{"formula": "Rb6AuBr5", "sg": "C2/m", "xc": "r2SCAN+rVV10", "calculated band gap [eV]": 4.20}
{"formula": "monoclinic Fe2RhSe4", "sg": "C2/m", "xc": "r2SCAN+rVV10", "electrons per atom (filled shells, Fe 3d)": 6.5, "band centre from the Fermi level (filled shells, Fe 3d) [eV]": -3.29, "electrons per atom (filled shells, Rh 4d)": 8.0, "band centre from the Fermi level (filled shells, Rh 4d) [eV]": -2.80, "electrons per atom (filled shells, Se 4p)": 4.5, "band centre from the Fermi level (filled shells, Se 4p) [eV]": -3.77}
{"formula": "orthorhombic ZnVO3", "sg": "Pnma", "xc": "r2SCAN+U", "hole mass (along c) [m_e]": 2.8, "hole mass (along b) [m_e]": 3.2, "hole mass (along a) [m_e]": 4.1}
{"formula": "cubic Y4AgAl12", "sg": "Im-3m", "xc": "r2SCAN", "interband ε2 (3 eV)": 18, "interband ε2 (5 eV)": 7.4}
{"formula": "orthorhombic Cs2HgCl", "sg": "Cmcm", "xc": "r2SCAN+rVV10", "permittivity at 633 nm (ε1)": 1.1, "permittivity at 633 nm (ε2)": 2.6}
{"formula": "Zn2SnSiAs4", "sg": "I-42m", "xc": "r2SCAN", "mean Bader charge (Zn) [e]": 0.58, "mean Bader charge (Sn) [e]": 0.84, "mean Bader charge (Si) [e]": 1.24, "mean Bader charge (As) [e]": -0.81}
{"formula": "triclinic AgCuCl6", "sg": "P-1", "xc": "r2SCAN+rVV10", "mean Bader charge (Ag) [e]": 0.81, "mean Bader charge (Cu) [e]": 0.99, "mean Bader charge (Cl) [e]": -0.30}
{"formula": "rhombohedral Ti3V3Ir2", "sg": "R32", "xc": "r2SCAN", "bulk modulus [GPa]": 195}